Ti3Ir2NiInAl2 (space group Amm2) by SevenNet-l3i5 (machine-learned potential) → B0 153 GPa
Ag1 Co6 Cu1 (space group Pmm2) by r2SCAN → B0 177 GPa
Fe5 Ni3 Pd1 Pt1 (space group Amm2) by PET-OMat-S (machine-learned potential) → B0 158 GPa
Hf2TiS4Se2 (space group C2/m) by SevenNet-0+D3(BJ) (machine-learned potential) → B0 43 GPa